Formula & Symmetry & Method & V/N [Å3/atom] \\
\hline
Ca₄₃Sc₆Al₁₇ & P1, no. 1 & r²SCAN & 31.2 \\